Calculations on 3R-molybdenum(IV) sulfide with r²SCAN+D4 yield a calculated band gap of 1.03 eV.
With DFT-r2SCAN, we obtain for In₂Si₂O₅ in Iba2 (ISPIN = 1) an average volume per atom of 16.9 Å³/atom.
Calculations on Ga₃FeZn₈O₉N₃ in P1 with DFT-r2SCAN yield an average volume per atom of 11.8 Å³/atom.
With DFT-HSE06, we obtain for Ag₂S (silver(I) sulfide) in Cmcm a calculated lowest direct bandgap of 2.11 eV and a calculated energy gap including spin-orbit interaction of 1.66 eV. As measured, Ag2S (P21/c) has a band gap of 1.1 eV (approximate value). As measured, Ag2S (α, monoclinic) has a band gap of 1.0 eV (298 K, approximate).
With DFT-r2SCAN, we obtain for Mn4Fe6Hg3 in P-4m2 an average volume per atom of 15.2 Å³/atom.
Calculations on the (001) surface of ScHfB3 in Cmcm with DFT-r2SCAN yield a workfunction of 3.64 eV.
With DFT-r2SCAN, we obtain for AcP (actinium phosphide) in P6₃/mmc a mass density of 6.72 g/cm3 and a crystal binding energy relative to isolated atoms of 5.01 eV atom⁻¹.
With DFT (LDA), we obtain for MoSiAs in Pnma a formation energy of -0.29 eV atom⁻¹.
With DFT-HSE06, we obtain for In₄GeS₄ in Pa3̄ a formation energy of -0.58 eV atom⁻¹.
With DFT-r2SCAN, we obtain for Mo₃Sb in P4/nmm a magnetic moment of 0.00 Bohr magnetons per atom.
With DFT-r2SCAN, we obtain for Fe5Ge2B in I4/mcm a mass density of 7.96 g/cm3, an E_hull (compound itself excluded from the hull) of 115 meV per atom, a crystal binding energy relative to isolated atoms of 4.67 eV atom⁻¹ and a D(EF) of 0.65 per eV per atom.
With DFT-r2SCAN, we obtain for RaBa₃SrO₉ in P4/nmm a mass density of 6.03 g/cm3, an E_hull (compound itself excluded from the hull) of 21 meV per atom and a crystal binding energy relative to isolated atoms of 4.66 eV atom⁻¹.